DFT results

crystal & symmetry & system & method & hydrogen interstitial migration energy for three-dimensional diffusion [eV] \\
\hline
M-fergusonite praseodymium orthoniobate & - & - & r²SCAN (on a learned potential's structures, which DFT didn't relax again where its forces were small, with any size correction from that potential's own relaxations) & 0.76 \\
SrLa2O4 & I-42d & - & r²SCAN (on a learned potential's structures, which DFT didn't relax again where its forces were small, with any size correction from that potential's own relaxations) & 0.5 \\
Gd$_{2}$Ti$_{2}$O$_{7}$ (gadolinium titanate) & #227 & ion: H, by: interstitial, directions: 3 & r²SCAN (on a learned potential's structures, which DFT didn't relax again where its forces were small, with any size correction from that potential's own relaxations) & 0.44 \\
Li4UO5 & I4/m & ion: H, by: interstitial, directions: 3 & r²SCAN (on a learned potential's structures, which DFT didn't relax again where its forces were small, with any size correction from that potential's own relaxations) & 0.36 \\